Computed values

Crystal, Space group, System, Theory, Ionisation energy [eV]
trigonal Ba₃Ga₃Sn₂SbO₁₄(10-10), P321, -, r2SCAN meta-GGA, 5.5
tetragonal HgCdF₄(101), P4/mmm, -, r2SCAN+rVV10, 8.2
orthorhombic TiGe₂O₆(310), Pnnm, -, r2SCAN meta-GGA, 8.1
La2AlIrO6, P21/c, (11-2) surface, r2SCAN meta-GGA, 4.8
tetragonal KBi₂OS₂Cl(001), P4/nmm, -, r2SCAN+rVV10, 5.2
Sr2Ge, Fm-3m, (111) surface, r2SCAN meta-GGA, 2.5
orthorhombic LiMg₂AlO₄(021), Cmmm, -, r2SCAN meta-GGA, 5.8
two-layer pseudowollastonite (CaSiO₃), C2/c, (10-1) face, r2SCAN+rVV10, 7.1
monoclinic Na₃LuBi₂Te₆(10-1), C2/m, -, r2SCAN+rVV10, 5.0
orthorhombic MoO₂(110), Pbcn, -, r2SCAN+U, 4.8
monoclinic AgAu₃Sc₄O₈(12-1), P2/m, -, r2SCAN meta-GGA, 5.2
monoclinic AgCuGaBS₄(010), Pc, -, r2SCAN+rVV10, 5.8